{"formula": "Ca4 S1 Sb2", "sg": "I-42d, #122", "case": "neutral calcium self-interstitial, simulation box of 28 atoms", "xc": "AM05", "largest spin moment on one atom [μB]": 0.001}
{"formula": "Cr3 N8 Ti5", "sg": "P4mm, #99", "xc": "HSE06", "largest spin moment on one atom [μB]": 2.490}
{"formula": "CaMoSiO5", "sg": "C2/c", "case": "neutral Ca vacancy, 32-atom cell", "xc": "PBEsol", "largest spin moment on one atom [μB]": 0.897}
{"formula": "Fe1 Li1 O3", "sg": "R-3, #148", "xc": "r2SCAN", "largest spin moment on one atom [μB]": 2.458}